Pt deposition on an Pt(111) substrate by thermal ALD with sequential exposures to PtF₆ and then NH₃, doses: 10 Pa for 2 s then 100 Pa for 10 s, with 5 s purges by a mean-field microkinetic model on r2SCAN+rVV10//rev-vdW-DF2 (worse than guessing on published processes) (remark: this model missed its lab check; saturation is unsure, as dense layers rebuild the surface; no growth of Pt; that may be false, as this functional puts deposition too far uphill) → net areal density of Pt atoms added per cycle at 300 °C 0.00 atoms/nm²